Computed values

compound	system	theory	remark	highest zone-center phonon frequency [cm⁻¹]
yttrium(III) chloride	ultrathin sheet	PBE	without LO-TO splitting	300